Simulation summary

According to r2SCAN+rVV10, Ti3InO (Cmcm) has a V/N of 14.7 Å3/atom. According to r²SCAN, LaMg2Ni9 (R-3m) has a V/N of 13.4 Å3/atom.